{"formula": "HfSn₂S₆", "sg": "R3̄", "xc": "vdW-DF", "me* [m₀]": 0.49}
{"formula": "KLiO", "sg": "I4/mmm", "xc": "LDA", "me* [m₀]": 0.48}
{"formula": "CdY₂O₄", "sg": "Cmcm", "xc": "vdW-DF-cx", "me* [m₀]": 0.38}
{"formula": "ordered Zn₀.₂₅Hg₀.₇₅S₀.₂₅Se₀.₂₅Te₀.₅", "sg": "Cm", "xc": "HSE06", "me* [m₀]": 0.04}
{"formula": "ZrPbO₄", "sg": "I4̄m2", "xc": "PBEsol", "me* [m₀]": 0.53}
{"formula": "NaAgLiRhH₆", "sg": "F4̄3m", "xc": "PBEsol", "me* [m₀]": 0.83}
{"formula": "Na2Be2PAs", "sg": "P-6m2", "xc": "LDA+SOC", "me* [m₀]": 0.51}
{"formula": "Al5NP4", "sg": "Imm2", "xc": "r²SCAN+rVV10", "me* [m₀]": 0.42}